Ni₆Zn₈Ga (R3̄) was studied in PBEsol (remark: without LO-TO splitting), where its highest zone-center phonon equals 285 cm⁻¹.
Co₂PtAl₃ (P4/mmm) was studied in PBEsol (remark: without LO-TO splitting), where its highest zone-center phonon equals 385 cm⁻¹.
Within PBEsol, ZrIn₂Al (I4/mmm) (remark: without LO-TO splitting) is found to have a highest zone-center phonon of 276 cm⁻¹.
Within MACE-MPA-0 (machine-learned potential), Mn₅Co₆Si (Immm) (remark: without LO-TO splitting) is found to have a highest zone-center phonon of 318 cm⁻¹.